Calculations on a sheet of WSSe with WC (remark: doubtful) yield an electron affinity of 3.97 eV.

Calculations on a 2D form of LiCuBr2 (in-plane uniaxial ε = -1%, ⊥ shortest lattice translation) with DFT (LDA) (remark: doubtful: the reference from which the result counts may be unsound) yield an electron affinity of 3.20 eV.

Calculations on a 2D form of ordered MoS0.5Se1.5 (uniaxial ε = +1.5% along the shortest lattice translation) with LAK (remark: doubtful) yield an electron affinity of 3.74 eV.

Calculations on a 2D form of CuF2 (copper difluoride) with DFT-PBEsol yield an electron affinity of 6.83 eV.

With DFT-PBEsol, we obtain for a 2D form of GeSe (germanium(II) selenide) (+2.25% uniaxial strain along the shortest lattice vector, other dimensions fixed) an electron affinity of 3.59 eV.

Calculations on a 2D form of Hf2Sn2S3Se5 with DFT-PBE (remark: doubtful) yield an electron affinity of 5.07 eV.

Calculations on a 2D form of WMo2S6 (both in-plane lattice constants changed by +0.8%) with DFT-PBEsol yield an electron affinity of 4.22 eV.

With PBE0@PBE, we obtain for a 2D form of ZrSe2 (zirconium(IV) selenide) an electron affinity of 4.42 eV.

Calculations on a 2D form of HfZrSiGeTe8 with DFT-r2SCAN (remark: doubtful) yield an electron affinity of 3.98 eV.

Calculations on a sheet of H4MgCdO4 (+4% biaxial strain in its plane) with DFT-PBE yield an electron affinity of 1.59 eV.

Calculations on a 2D form of TiSSe with HSEsol (remark: doubtful) yield an electron affinity of 5.55 eV.

Calculations on a 2D form of Sn2PtS4Se2 (both in-plane lattice constants changed by +0.8%) with DFT-PBE yield an electron affinity of 4.82 eV.

Calculations on a 2D form of ordered Mg0.5Cd0.5Cl2 with DFT-PBEsol yield an electron affinity of 3.59 eV.

Calculations on a 2D form of GeSnS2Se2 (uniaxial ε = -2.4% along the shortest lattice translation) with HSEsol yield an electron affinity of 5.46 eV.

With DFT-PBE, we obtain for a 2D form of HfTiS2Se2 (both in-plane lattice constants changed by +2%) an electron affinity of 5.53 eV.

With DFT-HSE06, we obtain for a 2D form of GeSSe (in-plane uniaxial ε = +1.2%, ⊥ shortest lattice translation) (remark: doubtful) an electron affinity of 5.50 eV.

Calculations on a 2D form of ordered InTe0.5Se0.5 (both in-plane lattice constants changed by -1%) with rSCAN (remark: doubtful) yield an electron affinity of 4.19 eV.

Calculations on a 2D form of Hf2PtS5Se with DFT-HSE06 (remark: doubtful) yield an electron affinity of 4.58 eV.

Calculations on a 2D form of Bi3SbTe6 (both in-plane lattice constants changed by -2.4%) with DFT-HSE06 yield an electron affinity of 3.80 eV.

Calculations on a 2D form of SnO (tin(II) oxide) with DFT-PBEsol yield an electron affinity of 2.52 eV.

With DFT-PBEsol, we obtain for a sheet of HgGeSe2 (remark: doubtful) an electron affinity of 5.38 eV.

Calculations on a 2D form of ordered In0.5Ga0.5Se (both in-plane lattice constants changed by +3%) with PBE+D3(BJ) yield an electron affinity of 4.28 eV.

With DFT (LDA), we obtain for a sheet of Ge2SeS an electron affinity of 3.52 eV.

Calculations on a sheet of TlGaSSe with BLYP (remark: doubtful) yield an electron affinity of 4.92 eV.

With rSCAN, we obtain for a 2D form of CuCl (copper monochloride) an electron affinity of 3.87 eV.

With DFT (LDA), we obtain for a 2D form of ordered SnS1.25Se0.75 (in-plane uniaxial ε = +1%, ⊥ shortest lattice translation) (remark: doubtful) an electron affinity of 5.40 eV.

With DFT-r2SCAN, we obtain for a 2D form of Hf2SnS3Se3 (both in-plane lattice constants changed by -3%) an electron affinity of 5.29 eV.

With HSE06@PBE, we obtain for a 2D form of BN (boron nitride) an electron affinity of 0.99 eV.

With WC, we obtain for a sheet of Hf3SnS8 an electron affinity of 6.52 eV.

Calculations on a 2D form of GeSc2Te4 (uniaxial ε = +0.8% along the shortest lattice translation) with WC yield an electron affinity of 4.56 eV.

With PBE+U, we obtain for a 2D form of AlOCl (aluminum chloride oxide) an electron affinity of 1.88 eV.

With PBE0@PBE, we obtain for a 2D form of BiSbS3 an electron affinity of 4.82 eV.